{"formula": "Cl4In2KTl", "sg": "P2/m, #10", "xc": "SevenNet-0 (machine-learned potential)", "heat of formation [eV per atom]": -1.23}
{"formula": "AgAl7", "sg": "Cmmm", "xc": "EAM (force field)", "VRH shear modulus G [GPa]": 26.30, "isotropic Young's modulus in the Voigt–Reuss–Hill (VRH) scheme [GPa]": 71.73, "Poisson's ratio from the Hill-averaged bulk and shear moduli": 0.364, "polycrystalline longitudinal elastic wave velocity v_l [km/s]": 5.761, "S-wave velocity of the polycrystalline material [km/s]": 2.667, "elastic-constant Debye temperature T_D [K]": 350.2}
{"formula": "YTeF", "sg": "P-6m2", "xc": "PET-MAD-S 1.6 (machine-learned potential)", "heat of formation [eV per atom]": -2.88}
{"formula": "CoNi2Si6", "sg": "P-3m1, #164", "xc": "GGA-PBEsol", "density of states within about 0.2 eV of the Fermi energy [states/eV per atom]": 0.172}